With DFT (PBE), we obtain for Pb2SSe [R-3m] (-0.75% biaxial strain in the (0001) plane) a lowest optical phonon frequency at Γ (imaginary shown as negative) of 33.70 1/cm.
With DFT (PBEsol), we obtain for GeRuSi [F-43m] a lowest optical phonon frequency at Γ (imaginary shown as negative) of 182.2 1/cm.
Calculations on Hg6SSe4Te [P3m1] with MACE-MPA-0 (machine-learned potential) yield a lowest optical phonon frequency at Γ (imaginary shown as negative) of 16.04 1/cm.
With DFT (PBEsol), we obtain for Ag2KPS4 [I-42m] (+2% biaxial strain in the (100) plane) a lowest optical phonon frequency at Γ (imaginary shown as negative) of 17.71 1/cm, a direction-averaged optical dielectric constant of 6.200 and a directionally averaged long-wavelength refractive index of 2.490.
With DFT (PBE), we obtain for chalcopyrite AlCuTe2 (-1.2% uniaxial strain along [110]) a lowest optical phonon frequency at Γ (imaginary shown as negative) of 57.09 1/cm.
Calculations on cubic LaAlO3 [Pm-3m] with WC yield a lowest optical phonon frequency at Γ (imaginary shown as negative) of 157.3 1/cm.
With PET-OMat-S (machine-learned potential), we obtain for Ta2Nb3N5 [R-3m] a lowest optical phonon frequency at Γ (imaginary shown as negative) of 64.08 1/cm.
Calculations on PbHgSTe [Pmm2] with PET-OMAD-S (machine-learned potential) yield a lowest optical phonon frequency at Γ (imaginary shown as negative) of 34.32 1/cm.
With MACE-MPA-0 (machine-learned potential), we obtain for zinc-blende HgSe [F-43m] (+2.4% biaxial strain in the (111) plane, other dimensions held) a lowest optical phonon frequency at Γ (imaginary shown as negative) of 89.62 1/cm.
Calculations on AuC2ScZn [P-4m2] with MACE-MPA-0 (machine-learned potential) yield a lowest optical phonon frequency at Γ (imaginary shown as negative) of -148.4 1/cm.
Calculations on Hg2Te3Zn [I-4m2] with PET-MAD-S 1.6 (machine-learned potential) yield a lowest optical phonon frequency at Γ (imaginary shown as negative) of 22.47 1/cm.
Calculations on ordered Sn0.2Ge0.4Si0.4 [R3m] with GFN1-xTB (tight binding) yield a lowest optical phonon frequency at Γ (imaginary shown as negative) of 27.11 1/cm.
Calculations on an ultrathin sheet of PtSe2 (+2% biaxial strain in its plane) with SevenNet-0 (machine-learned potential) yield a lowest optical phonon frequency at Γ (imaginary shown as negative) of 113.6 1/cm.
With PET-MAD-S 1.6 (machine-learned potential), we obtain for ordered In1.5Ga1.5N2As [P3m1] a lowest optical phonon frequency at Γ (imaginary shown as negative) of 34.64 1/cm.
With DFT (PBE), we obtain for GaBP2 [P3m1] (-2% uniaxial strain along [0001]) a lowest optical phonon frequency at Γ (imaginary shown as negative) of 113.3 1/cm.
With DFT (PBE), we obtain for Ni3Os [I4/mmm] a lowest optical phonon frequency at Γ (imaginary shown as negative) of 168.1 1/cm.